Task: estimate the PBEsol result for intermetallic Co5GaAl4 (110) (No. 123) (slab thickness = 4.0 Å) (remark: doubtful).
Answer: density of states within about 0.2 eV of the Fermi level 1.466 states/eV per atom and spin polarisation near the Fermi level -59.98 %

Q: What does HSE06 give for the (11-20) surface of Zr3O (zirconium oxide) (No. 182) (slab thickness = 8.4 Å)?
A: The density of states within about 0.2 eV of the Fermi level is 0.740 states/eV per atom.